DFT results

Task: estimate the GGA-PBEsol result for the band of the Si-O stretch of O bonded to Hf and Si (mixed with the Hf-O stretch of O bonded to Hf and Si; one mode per cell) at the reacting site before the step Hf-O-H* + InMe3 → Hf-O-InMe2* + CH4 (earlier: HfCl4 binds at O-H and loses Cl as HCl, then H2O replaces the grafted group's Cl with OH, releasing HCl (three times)) on (101) surface of α-cristobalite SiO2 with 4.9 Q³ silanols/nm² (1.6 nm² cell) (remark: not checked against measurements).
Answer: IIR per cell (E ⊥ surface) 180 km/mol